[LDA (Quantum ESPRESSO, on a learned potential's structure)] a Σ11(113) grain boundary in Ir with Cl in hole 1: grain boundary segregation energy per defect = -1.77 eV
[DFT-HSE06] Si hopping along Si⁰-C(for Si¹⁺)-O at a Si(110)/SiO2 interface, model G (entry 55: Si-Si 2.34 Å, Si-O-Si 150°) at +1.0% strain: defect formation energy relative to the atom in c-Si = 2.73 eV, ΔE of the hop = -2.45 eV
[r2SCAN (VASP, four layers)] O-covered Rh(111) under a strain of +1%: O adsorption energy at 1/4 ML coverage = -2.13 eV, differential O adsorption energy from 1/4 to 1/2 ML = -1.76 eV, differential Ead of O (θ from 1/2 to 1 ML) = -0.95 eV, Δφ(θ = 1/4 ML) = 0.51 eV, wavenumber of the perpendicular mode of adsorbed O at 1/4 ML = 473 cm⁻¹
[HSE06 + SOC (our DFT code)] sample 4 of Si₀.₅Ge₀.₅ contacted by amorphous Ti₀.₃₃(Si,Ge)0.67 with the Si atom at site 2 of plane 3 (adjacent to 1 Ge and 3 Si) replaced by Sb: segregation energy ΔE_seg vs. bulk = -0.561 eV, change in n-type Schottky barrier height = -0.455 eV
[PET-MAD (a learned potential, grain ang: 16, relaxed ang: 12)] Ru (101̄4) GB with C segregated to interstices 1 and 3 and O to interstice 2: grain boundary segregation energy per defect = -1.05 eV, grain boundary energy = -0.294 J m⁻², excess free volume = 0.759 Å
[PET-MAD (a learned potential)] O adsorbed on monolayer Pt on Ru(0001) after exposure to 30 L of O₂ at 400 K: differential adsorption energy ΔE_diff of the last O adatoms = -0.785 eV, integral adsorption energy per O atom = -1.25 eV
[r2SCAN (VASP, relaxed)] S_Si in the film at the a-Ti₀.₅₀Si₀.₅₀/Si interface (wide sample 8, site 3, coordination: 6 Ti, 1 Si): segregation energy ΔE_seg vs. bulk = -3.39 eV, change in n-type Schottky barrier height = -0.00357 eV, volume change on adding the dopant = -0.180 Å³
[PET-MAD (a learned potential)] atomic oxygen on the Os(0001) surface following a 1000 L O₂ exposure at 250 K: differential adsorption energy ΔE_diff of the last O adatoms = -2.24 eV, integral adsorption energy per O atom = -2.95 eV
[LDA (SIESTA, on a learned potential's structure, single-ζ)] Σ13(134) grain boundary in copper with oxygen segregated to interstitial site 1: area-specific resistance = 0.5603 fΩ m²
[PET-MAD (a learned potential)] vacancy-containing Cu Σ9(221) GB (host atom missing from the site with small free volume): grain boundary segregation energy per defect = -1.19 eV, grain boundary energy = 0.873 J m⁻², excess free volume = 0.251 Å
[kinetic Monte Carlo on PET-MAD (a learned potential)] O adsorbed on monolayer Rh on Ru(0001) after exposure to 1 L of O₂ at 200 K: surface coverage of O atoms = 0.34 ML
[PET-MAD (a learned potential)] Σ13(320) boundary of Rh with S segregated to both interstitial position 1 and the compact substitutional site: grain boundary segregation energy per defect = -1.70 eV, grain boundary energy = -0.664 J m⁻², excess free volume = 1.07 Å
[HSE06 (CP2K, on a learned potential's structure, spin orbit: False)] As jump across Si–O–Si bridge 33 (149°) of the model A Si(111)–SiO₂ interface at +0.4% strain, following Ge (in place of Si³⁺), NH (in place of O) and Si⁴⁺ in that order: defect formation energy relative to the atom in c-Si = 3.09 eV, ΔE of the hop = 0.828 eV
[r2SCAN (our DFT code, relaxing)] O-decorated Σ3(112) GB in Mo (interstitial position 1): grain boundary segregation energy per defect = -1.74 eV, excess free volume = 0.580 Å, area-specific resistance = 1.211 fΩ m²
[PET-MAD (a learned potential, unrelaxed)] antimony replacing silicon at site 4 (surrounded by 1 Ti and 4 Si) in atomic plane 2 of sample 15 of an amorphous Ti₀.₅₀Si₀.₅₀ contact on silicon: segregation energy ΔE_seg vs. bulk = -0.0604 eV
[r2SCAN (VASP, relaxed)] sample 4 of Si₀.₅Ge₀.₅ contacted by amorphous Ti₀.₅₀(Si,Ge)0.50 with the Si atom at site 2 of plane 4 (adjacent to 3 Ge and 1 Si) replaced by P: segregation energy ΔE_seg vs. bulk = -0.362 eV, change in n-type Schottky barrier height = -0.463 eV, volume change on adding the dopant = 4.15 Å³